## Pd₆InO₈ [Fm3̄m]
r2SCAN meta-GGA results
shear modulus: 37.4 GPa
Young's modulus (Y): 104 GPa
transverse contraction ratio: 0.39
density ρ: 6.79 g/cm3
bulk modulus under hydrostatic loading: 162 GPa
universal elastic anisotropy index: 0.04

## weberite-type Ag₂MgCrF₇ [Imma]
r2SCAN+U results
shear modulus: 29.5 GPa
Young's modulus (Y): 79.0 GPa
transverse contraction ratio: 0.34
density ρ: 4.94 g/cm3
bulk modulus under hydrostatic loading: 80.8 GPa
universal elastic anisotropy index: 0.15

## SrAu(SeO₃)₂ [C2/c]
r2SCAN meta-GGA results
shear modulus: 15.6 GPa
Young's modulus (Y): 42.2 GPa
transverse contraction ratio: 0.35
density ρ: 5.39 g/cm3
bulk modulus under hydrostatic loading: 40.7 GPa
universal elastic anisotropy index: 1.8

## MnAu₃ [I4/mmm]
r2SCAN meta-GGA results
shear modulus: 30.4 GPa
Young's modulus (Y): 85.1 GPa
transverse contraction ratio: 0.40
density ρ: 15.8 g/cm3
bulk modulus under hydrostatic loading: 139 GPa
universal elastic anisotropy index: 1.0

## BaSrMg4 [F-43m]
r2SCAN meta-GGA results
shear modulus: 14.7 GPa
Young's modulus (Y): 36.9 GPa
transverse contraction ratio: 0.25
density ρ: 2.72 g/cm3
bulk modulus under hydrostatic loading: 24.8 GPa
universal elastic anisotropy index: 0.18

## SrZn₂GaSn [I4mm]
r2SCAN meta-GGA results
shear modulus: 32.4 GPa
Young's modulus (Y): 81.6 GPa
transverse contraction ratio: 0.26
density ρ: 6.10 g/cm3
bulk modulus under hydrostatic loading: 56.0 GPa
universal elastic anisotropy index: 0.06

## SbPS [P1]
r2SCAN+rVV10 results
shear modulus: 12.7 GPa
Young's modulus (Y): 31.4 GPa
transverse contraction ratio: 0.23
density ρ: 3.88 g/cm3
bulk modulus under hydrostatic loading: 15.1 GPa
universal elastic anisotropy index: 4.7

## Cd₄Te₃S [Pmn2₁]
r2SCAN+rVV10 results
shear modulus: 13.8 GPa
Young's modulus (Y): 37.6 GPa
transverse contraction ratio: 0.37
density ρ: 5.62 g/cm3
bulk modulus under hydrostatic loading: 46.7 GPa
universal elastic anisotropy index: 0.27

## La₃GaSe₆ [Cmc2₁]
r2SCAN+rVV10 results
shear modulus: 21.3 GPa
Young's modulus (Y): 56.3 GPa
transverse contraction ratio: 0.32
density ρ: 5.46 g/cm3
bulk modulus under hydrostatic loading: 52.8 GPa
universal elastic anisotropy index: 0.24

## Gd₃Sb₅O₁₂ [I4̄3m]
r2SCAN meta-GGA results
shear modulus: 44.9 GPa
Young's modulus (Y): 110 GPa
transverse contraction ratio: 0.23
density ρ: 6.55 g/cm3
bulk modulus under hydrostatic loading: 68.3 GPa
universal elastic anisotropy index: 0.08

## Nb₁₀Ge₆C [P3̄1m]
r2SCAN meta-GGA results
shear modulus: 109 GPa
Young's modulus (Y): 277 GPa
transverse contraction ratio: 0.27
density ρ: 8.44 g/cm3
bulk modulus under hydrostatic loading: 197 GPa
universal elastic anisotropy index: 0.08

## CoF₃ [C2]
r2SCAN+U results
shear modulus: 36.4 GPa
Young's modulus (Y): 82.4 GPa
transverse contraction ratio: 0.13
density ρ: 4.26 g/cm3
bulk modulus under hydrostatic loading: 25.0 GPa
universal elastic anisotropy index: 2.7
experiment: CoF3 (phase not stated): density 3.88 g/cm³ (hexagonal crystals)

## Sc3PtC [Imma]
r2SCAN meta-GGA results
shear modulus: 55.0 GPa
Young's modulus (Y): 143 GPa
transverse contraction ratio: 0.30
density ρ: 6.52 g/cm3
bulk modulus under hydrostatic loading: 120 GPa
universal elastic anisotropy index: 0.06

## C₁₈H₁₂N₆NiS₄ [P1̄]
r2SCAN+rVV10 results
shear modulus: 5.6 GPa
Young's modulus (Y): 15.1 GPa
transverse contraction ratio: 0.34
density ρ: 1.66 g/cm3
bulk modulus under hydrostatic loading: 15.2 GPa
universal elastic anisotropy index: 3.3

## LuOs₂Al₁₀ [Cmcm]
r2SCAN meta-GGA results
shear modulus: 79.0 GPa
Young's modulus (Y): 198 GPa
transverse contraction ratio: 0.25
density ρ: 6.59 g/cm3
bulk modulus under hydrostatic loading: 132 GPa
universal elastic anisotropy index: 0.21

## Mg₂ScSbO₆ [R3]
r2SCAN meta-GGA results
shear modulus: 98.7 GPa
Young's modulus (Y): 248 GPa
transverse contraction ratio: 0.26
density ρ: 4.71 g/cm3
bulk modulus under hydrostatic loading: 172 GPa
universal elastic anisotropy index: 0.03